First-principles data

HSE06-D3(BJ)//r2SCAN+rVV10 with a ωB97M-V cluster correction run on α-cristobalite SiO2(101) surface with 4.9 single silanol groups/nm², reaction Y-O-H* + GaMe3 → Y-O-GaMe2* + CH4 (next cycle's ligand exchange; following O-H* + YCp3 → O-Y(C5H5)2* + CpH and then O-Y(C5H5)2* + H2O → O-Y(C5H5)(OH)* + CpH and then O-Y(C5H5)(OH)* + H2O → O-Y(OH)2* + CpH; the grafted Y is bonded to three O and one OH of the surface), simulation cell of area 1.63 nm² (remark: not checked against measurements; a surface group had already gained or lost an atom, unlike in the equation; the starting fragment isn't quite the equation's) finished: pre-reaction adsorption energy (negative = energetically favorable) = -1.46 eV, E(separated products) − E(separated reactants) = -1.44 eV, reaction energy from isolated reactants to adsorbed products (before desorption) = -1.54 eV, energy of desorption of the volatile reaction product = 0.09 eV
RPBE//r2SCAN+rVV10 run on H-Ge(100) surface (2×1, 1 H on each dimer atom), etch step (*Ge)2(*GeH)Ge• + CHF3(g) → (*Ge)2(*GeH)GeF + CHF2(g) (the dangling bond taking F from CHF3), in-plane cell area of 1.28 nm² (remark: not checked against measurements) finished: energy of adsorption before reaction (negative = favourable) = 0.16 eV, E(separated products) − E(separated reactants) = 0.62 eV, reaction energy from separated reactants to adsorbed products = 0.77 eV, E_des of the gaseous product = -0.15 eV
RPBE//r2SCAN+rVV10 run on H-Si(100) surface (2×1, 1 H on each dimer atom), etch step (*Si)2(*SiH)Si• + SF4(g) → (*Si)2(*SiH)SiF + SF3(g) (the dangling bond taking F from SF4), in-plane cell area of 1.18 nm² (remark: not checked against measurements) finished: energy of adsorption before reaction (negative = favourable) = 0.01 eV, reaction energy from separated reactants to adsorbed products = -1.08 eV